Simulation summary

1. Cd2ZnSe3 (Imm2), (010) surface, 12.6 Å film: DFT-LDA (remark: doubtful: it includes the strain energy of another functional's geometry) surface energy γ 0.43 J m⁻²
2. IrCo5Al6 (Cmmm), (010) surface, 6.1 Å film: DFT (PBEsol) surface energy γ 2.47 J m⁻²
3. BaLaZn2Si2 (P-3m1), (11-20) surface, 4.2 Å film: r2SCAN meta-GGA surface energy γ 1.01 J m⁻²
4. MgPd2Cu (Fm-3m), (110) surface, 6.4 Å film: r2SCAN+SOC (remark: doubtful: it includes the strain energy of another functional's geometry) surface energy γ 1.43 J m⁻²
5. Ti5Se4(101) surface (I4/m), d_slab = 6.5 Å: DFT-LDA (remark: doubtful: it includes the strain energy of another functional's geometry) surface energy γ 1.65 J m⁻²
6. TiMoCu (P4/nmm), (100) surface, 4.7 Å film: MACE-MPA-0 (machine-learned potential) surface energy γ 2.33 J m⁻²
7. Cr2AlC(11-20) surface (R-3m), d_slab = 8.4 Å: r2SCAN meta-GGA surface energy γ 2.04 J m⁻²
8. SrPd2Sb(100) surface (Pnma), d_slab = 7.8 Å: PET-OMat-S (machine-learned potential) surface energy γ 0.80 J m⁻²
9. Rb2PdSSe (Imm2), (100) surface, 7.4 Å film: r2SCAN meta-GGA surface energy γ 0.69 J m⁻²
10. MgZn2-type KAg2(10-10) surface, d_slab = 5.0 Å: DFT (PBEsol) surface energy γ 0.37 J m⁻²
11. VW(001) surface (P4/nmm), d_slab = 12.2 Å: PET-OMAD-S (machine-learned potential) surface energy γ 3.82 J m⁻²
12. Pt2PdGe4 (R-3m), (11-20) surface, 4.0 Å film: MS-PBEl (remark: doubtful: it includes the strain energy of another functional's geometry) surface energy γ 0.92 J m⁻²
13. RhIn2 (Fm-3m), (111) surface, 7.2 Å film: r2SCAN meta-GGA surface energy γ 0.95 J m⁻²
14. Ga3Bi(0001) surface (P6_3/mmc), d_slab = 11.5 Å: r2SCAN meta-GGA surface energy γ 0.47 J m⁻²
15. Y3GeC(100) surface (Cmcm), d_slab = 3.7 Å: mBEEF (remark: doubtful: it includes the strain energy of another functional's geometry) surface energy γ 0.93 J m⁻²
16. MgZrNi2(110) surface (Fm-3m), d_slab = 4.4 Å: DFT (PBEsol) surface energy γ 1.59 J m⁻²